grain-boundary Ru in fcc Cu (Σ9 asymmetric tilt, planes (111)/(-1-15), axis [1-10]) (one solute atom per 1.00 nm²) was studied in RPBE (remark: the same calculation in r2SCAN missed its lab check), where its segregation energy from a substitutional site in bulk Cu (negative if bound) (most stable site) equals -0.07 eV.

H2S adsorbed on bare amorphous InGaZnO4 (coverage 0.86 per nm², intact) was studied in r2SCAN+rVV10 (remark: one small patch, and a learned potential made the glass; at best metastable, as a reacted form is lower in r2SCAN+rVV10), where its net Bader charge on the adsorbate equals 0.10 e and its vacuum level shift on adsorption equals -0.14 eV.

An F atom (bonded to Mo; F-Mo 1.87 Å) of intact adsorbed MoF6 on clean (111) surface of rhodium (coverage 1.01 per nm²) was studied in r2SCAN ΔSCF on r2SCAN+rVV10 geometries (remark: its lab check passed, but had no case like this; a charge-transfer final state, so the main line may lie higher), where its core-level F 1s binding energy (from the Fermi level, calibrated to one measured line) equals 682.81 eV.

Within ωB97M-V/C-PCM//B3LYP-D4, H3O⁺-mediated hydrolysis of the Si–O bond of the SiO_xN_y model cluster Si(OSiH3)2(NH2)-OSiH3 in water (3 further explicit waters, etchant at 1 mol/L, associative path) (remark: this method missed its lab check; the change with temperature is unreliable) is found to have a log10 of the Eyring rate per bond in s⁻¹ (80 °C, 1 mol/L of etchant) of 7.8 and a log10 of the Eyring rate per bond in s⁻¹ (160 °C, 1 mol/L of etchant) of 6.7.

Within HSE06 ΔSCF, a Ga atom (bonded to 3 O at 1.81 to 1.90 Å and 1 N at 2.03 Å; 5.4 Å from the defect's centre; 1.2 Å into the amorphous SiO2 from the interface at the N face (000-1) of GaN) at interstitial H (charge +1; 2.4 Å into the amorphous SiO2 from the interface at the N face (000-1) of GaN) in a stack of slab of GaN with SiO2-covered polar faces (remark: atoms' shifts narrowly missed their lab check; one small model of the interface) is found to have a core-level Ga 2p binding-energy shift (relative to the same atom without the defect) of 0.43 eV.

SiH3O⁻ formation via the gas-phase ion-pair process In(OSiH3) + e → SiH3O⁻ + In⁺ + e was studied in B2GP-PLYP-D3(BJ)//ωB97X-D3(BJ) (remark: not checked against measurements), where its thermochemical threshold energy at 0 K equals 7.07 eV.

Within binary-encounter-Bethe (BEB) theory on Hartree-Fock orbitals with an ωB97M-V threshold, gaseous HfMe (name: methylhafnium) (remark: not checked against measurements; its ionization threshold is unsure; Hartree-Fock's electronic state may differ from DFT's) is found to have a peak total electron-impact ionization cross section of 9.63 Å² and an electron energy at the peak of the ionization cross section of 53 eV.

Within ωB97M-V//r2SCAN+rVV10, the reaction GeH4(g) + Cl* → GeH3* + HCl(g) (exchange with a surface group; the two bonds swap partners) at a surface Ge atom on Cl-covered Ge(110) (1.36 nm² cell) (remark: not checked against measurements; includes the strain of a crowded layer) is found to have an adsorption energy before reaction (negative if bound) of -0.21 eV and a reaction energy (from the separated reactants to the separated products) of -0.11 eV.

Within r2SCAN (VASP), interstitial Cu at the (111) extrinsic stacking fault in Si (space group Fd-3m, no. 227) (charge +1) is found to have a Bader charge of Cu (on the lowest site in or beside the fault) of 0.2 e, a shortest Cu-Si distance (on the lowest site in or beside the fault) of 2.413 Å, a Bader charge of Cu (far from the fault) of 0.2 e and a shortest Cu-Si distance (far from the fault) of 2.414 Å.

Within ωB97M-V without VV10//ωB97X-D3(BJ), gaseous IrClBr (name: bromochloroiridium) (remark: not checked against measurements) is found to have a mean static electronic polarizability of 11.5 Å³.

Within LAK on r2SCAN geometries, a Zn atom (neighbours O at 1.94, 1.99 and 2.01 Å; H at 1.69 Å; nearest metal Zn at 2.59 Å; 1.69 Å from the defect) at interstitial H (charge -1; as H on metal; nearest metals Zn at 1.7 Å, Zn at 1.7 Å, Zn at 2.6 Å, Ga at 2.6 Å and Zn at 3.4 Å) in a-GaZnO (Ga:Zn = 1:2) (remark: such values missed their lab check; a learned potential made the glass; usually not the lowest form at this charge; the sign means little, as η is near 1) is found to have a quadrupole coupling C_Q of ⁶⁷Zn of 17.1 MHz and a field-gradient asymmetry η of 0.92.

gaseous Ni(acac)2 (name: bis(acetylacetonato)nickel) was studied in r2SCAN-D4//ωB97X-D3(BJ) (remark: not checked against measurements; a ground state's spin is unsure), where its vertical ionization energy equals 7.04 eV and its adiabatic ionization energy equals 7.21 eV.

gas-phase Co(O2CH)2 fragmentation yielding Co(O2CH) and O2CH was studied in B2GP-PLYP-D3(BJ)//ωB97X-D3(BJ) (remark: not checked against measurements; spin-contaminated; an electronic state is unsure), where its bond dissociation energy at 0 K equals 5.37 eV.

a free pair of neutral aluminum and sulfur atoms (lowest electronic state found, relative to the separate atoms) was studied in scalar-relativistic PBE0 (remark: not checked against measurements), where its interaction energy (0.4 Å apart) equals 1018.1 eV, its interaction energy (0.45 Å apart) equals 769.9 eV, its interaction energy (0.5 Å apart) equals 567.2 eV, its interaction energy (0.6 Å apart) equals 320.4 eV, its interaction energy (0.7 Å apart) equals 193.1 eV and its interaction energy (0.8 Å apart) equals 123.2 eV.

C6H6 adlayer on the W(110) surface (1.14 nm² cell) was studied in rev-vdW-DF2, where its work function (3.5 per nm²) equals 3.44 eV and its mean Bader charge per adsorbate (3.5 per nm²) equals -1.14 e.

Within r2SCAN-D4//ωB97X-D3(BJ), dissociative electron capture by MoF(NH2) in the gas phase giving MoF + NH2⁻ (remark: not checked against measurements) is found to have a thermochemical threshold energy at 0 K of 2.84 eV.

Within PBE0-D3(BJ)/SMD//B3LYP-D4, the aqueous cleavage of the Si-Si bond of Si(OSiH3)(SiH3)(OH)-SiH3 (a cluster model of silicon with oxygen) by F⁻ (3 further explicit waters, etchant at 1 mol/L, an alternative to the lowest path found, associative path) (remark: this method missed its lab check) is found to have a Gibbs energy barrier at 25 °C (largest rise from the reactants or any minimum reached first) of 52.3 kJ/mol.

HfCl4 adsorbed on a full inhibitor layer of acetylacetone (enol) (bound by Hacac + OH* → C5H7O2* + H2O; 2.0 per nm²) on non-crystalline TiO2 with 4.1 surface OH groups per square nanometer (1.46 nm² cell, gas at 10 Pa) was studied in transition-state theory on rev-vdW-DF2//r2SCAN+rVV10 (remark: not checked against measurements; one patch of a glass that a learned potential made; with estimated vibrations), where its log10 of the equilibrium fractional coverage by the intact molecule, ignoring reactions (250 °C) equals -0.1.

the reaction SiF2* → SiF* + F* on Ir(111) was studied in harmonic transition-state theory on optB88-vdW//rev-vdW-DF2 (remark: the same calculation in rev-vdW-DF2 missed its lab check on barriers), where its log10 of the forward rate constant in s⁻¹ (200 °C) equals -1.3, its log10 of the forward rate constant in s⁻¹ (300 °C) equals 1.1, its log10 of the forward rate constant in s⁻¹ (400 °C) equals 2.8, its log10 of the backward rate constant in s⁻¹ (300 °C, per site at unit coverages) equals 11.9 and its log10 of the reaction probability per collision from the gas (300 °C) equals 0.0.

Within scalar-relativistic MP2, a free pair of neutral molybdenum and cesium atoms (lowest electronic state found, classical scattering by the repulsive part of the potential, by centre-of-mass energy) (remark: not checked against measurements; less sure, as one determinant describes the pair poorly) is found to have a momentum-transfer cross section (at 100 eV) of 5.66 Å², a momentum-transfer cross section (at 300 eV) of 3.60 Å², a momentum-transfer cross section (at 1000 eV) of 1.97 Å² and a momentum-transfer cross section (at 3000 eV) of 1.06 Å².

wurtzite AlN with Sc on 41.7% of the cation sites ((0001) film at -3% biaxial strain, one quasi-random Al28Sc20N48 cell) was studied in PBEsol (remark: not checked against measurements), where its static permittivity perpendicular to c (at fixed strain) equals 10.14 and its static permittivity along c (at fixed strain) equals 12.60.

the reaction Al(C2H5)Cl* → Al(C2H5)* + Cl* on Al/Co-terminated CoAl(110) was studied in r2SCAN+rVV10//rev-vdW-DF2 (remark: this method puts whole depositions too far uphill; the slab's lower magnetic state isn't used), where its reaction energy (each species adsorbed separately) equals -0.30 eV.

Within harmonic transition-state theory on rev-vdW-DF2, the reaction Ni(CH2CHCH2)(Cp)* → Ni(CH2CHCH)(Cp)* + H* on Ni(111) (remark: this method missed its lab check on barriers; the barrier may be too low, as DFT didn't follow the whole path) is found to have a log10 of the forward rate constant in s⁻¹ (200 °C) of 7.8, a log10 of the forward rate constant in s⁻¹ (300 °C) of 8.6, a log10 of the forward rate constant in s⁻¹ (400 °C) of 9.2, a log10 of the backward rate constant in s⁻¹ (300 °C, per site at unit coverages) of -5.5 and a log10 of the reaction probability per collision from the gas (300 °C) of 0.0.

An O atom (bonded to 2 In and 1 Zn; 3.97 Å from the defect) at an O vacancy holding two H (charge +2; as one H on metal and a hydroxyl; the missing O was bonded to 2 In and 1 Ga; nearest metals Ga at 1.9 Å, In at 2.1 Å, In at 2.2 Å, Ga at 3.2 Å and Ga at 3.2 Å) in amorphous multicomponent oxide with In, Ga and Zn cations in a mole ratio of 1:3:2 was studied in r²SCAN (remark: not checked against measurements; a learned potential made the glass; without the cell's charged background, about 0.2 eV higher per unit of positive charge; with the core hole its sign may differ), where its initial-state O 1s binding-energy shift (relative to its element's mean in the defect-free film) equals -0.18 eV and its initial-state O 1s binding-energy shift (relative to the same atom without the defect) equals 0.11 eV.

the splitting of SiClOH* into OH* and SiCl* on the Mo5Si3(110) surface with silicon as the outermost layer was studied in harmonic transition-state theory on RPBE//rev-vdW-DF2, where its log10 of the forward rate constant in s⁻¹ (200 °C) equals 2.1, its log10 of the forward rate constant in s⁻¹ (300 °C) equals 3.9, its log10 of the forward rate constant in s⁻¹ (400 °C) equals 5.2 and its log10 of the backward rate constant in s⁻¹ (300 °C, per site at unit coverages) equals 7.0.

The I1 stacking fault on (0001) in GaP (space group P63mc, no. 186) (repeated every 48 Å) was studied in HSE06 on r2SCAN geometries (remark: a shift away from the gap comes only from the repetition), where its theoretical band gap narrowing equals -0.015 eV, its valence band edge relative to the perfect crystal's equals -0.005 eV and its conduction band edge relative to the perfect crystal's equals 0.010 eV.

Au2InLu2 (space group P4/mbm, no. 127) (r2SCAN structure) was studied in LAK, where its ballistic conductance per area (across the (001) plane) equals 0.644 ×10¹⁵ S/m², its ballistic conductance per area (across the (100) plane) equals 0.301 ×10¹⁵ S/m², its ballistic conductance per area (across the (110) plane) equals 0.291 ×10¹⁵ S/m², its ballistic conductance per area (across the (101) plane) equals 0.616 ×10¹⁵ S/m² and its ballistic conductance per area (across the (111) plane) equals 0.594 ×10¹⁵ S/m².

R3m InGaZnO4 with Ta substituted for 6.25% of the In atoms (7.7×10²⁰ cm⁻³) (crystal with Ga and Zn in separate layers, periodic array of neutral dopants, at the undoped r2SCAN lattice, no spin-orbit coupling) was studied in r²SCAN (remark: not checked against measurements), where its shift of the valence band edge on doping (aligned at the host's cores) equals 0.014 eV, its spectral weight kept by the valence band edge equals 99 %, its share of the valence band edge on Ta equals 0.0 %, its shift of the conduction band edge on doping (aligned at the host's cores) equals -0.016 eV, its spectral weight kept by the conduction band edge equals 99 % and its share of the conduction band edge on Ta equals 1.0 %.

Within r²SCAN, an O atom (bonded to 1 In and 2 Zn; to 1 In and 3 Zn without the defect; 3.54 Å from the defect) at interstitial H (charge -1; as a hydroxyl; nearest metals Zn at 2.4 Å, Zn at 2.5 Å, Zn at 2.6 Å, Zn at 2.6 Å and Zn at 2.7 Å) in a-InZnO (In:Zn = 1:3) (remark: such values missed their lab check; a learned potential made the glass; it may ionize in a larger cell; metals trap two of the electrons, and in HSE06 such forms are almost never as stable as charge +1) is found to have a quadrupole coupling C_Q of ¹⁷O of 2.25 MHz and a field-gradient asymmetry η of 0.64.

A Ga atom (in C2H6Ga; bonded to 2 C, and to 2 O of the surface) of reacted GaMe3 (split into C2H6Ga (on O) and CH3 (on Mo)) on Mo(110)-(2×1) with 0.5 ML of O in threefold hollow sites (coverage 0.89 per nm²) was studied in r2SCAN+rVV10 (remark: other products may be lower), where its bond length Ga-C equals 1.95 Å, its bond length Ga-O (to the surface) equals 2.02 Å and its height above the adsorbate-free surface's top heavy atom equals 1.7 Å.

Interstitial Pt in β-Si3N4 (space group P63/m) (charge -1, spin 1/2, about C3h symmetry, nucleus: N with 3 Si at 1.73 to 1.74 Å, 5.99 Å from the atom with the most spin, mean of 6 alike) was studied in HSE06 (remark: this charge is never the stable one), where its isotropic ¹⁴N hyperfine coupling a equals 0.77 MHz, its axial ¹⁴N hyperfine coupling b (A∥ = a + 2b) equals 0.08 MHz, its quadrupole coupling eQVzz/h of ¹⁴N equals -2.39 MHz, its field-gradient asymmetry η equals 0.08, its net spin on the atom (in its Voronoi cell) equals 0.002 electrons and its net p spin on the atom (in its PAW sphere) equals 0.001 electrons.

Ga-vacancy-assisted migration of Ga-site Mg in GaN (path: the lowest for long-range travel within one plane, charge -4) was studied in HSE06 (remark: the pair may not be bound; not checked against measurements), where its migration barrier equals 2.28 eV.